First-principles data

a CaCdPb(10-10) slab (space group P-62m) (13.3 Å film) was studied in r2SCAN, where its E_vac − E_F equals 3.09 eV.